Calculations on the neutral Hf vacancy (VHf) in tetragonal intermetallic HfZr4Ag in P4/mmm (24 atoms per supercell, pure elements as reference) with r²SCAN+rVV10+SOC yield a formation energy E_f of 2.47 eV.
With DFT (r2SCAN), we obtain for the neutral Fe vacancy (VFe) (site 2 of 6) in orthorhombic intermetallic Fe14CoNi in Cmmm (32 atoms per supercell, pure elements as reference) a formation energy E_f of 2.15 eV.